Q: What does G0W0@r2SCAN give for sulvanite Cu3NbS4 [P-43m] (start: r²SCAN, carriers: holes)?
A: The G₀W₀ quasiparticle hole mass in the direction of smallest mass is 1.04 m₀, the G0W0 hole effective mass along the heaviest direction is 1.04 m₀, the assured hole density-of-states effective mass (G0W0) is 1.26 m₀, the p-type Fermi surface complexity factor Nv*K* from G0W0 is 1.3 and the assured Nv*K* for holes from single-shot GW is 1.3.

Q: What does G0W0@r2SCAN give for Be8Ge8BiP15 [P1] (start: r²SCAN, carriers: holes)?
A: The G₀W₀ quasiparticle hole mass in the direction of smallest mass is 0.18 m₀, the G0W0 hole effective mass along the heaviest direction is 5.11 m₀, the assured hole density-of-states effective mass (G0W0) is 0.58 m₀, the p-type Fermi surface complexity factor Nv*K* from G0W0 is 1.7 and the assured Nv*K* for holes from single-shot GW is 1.7.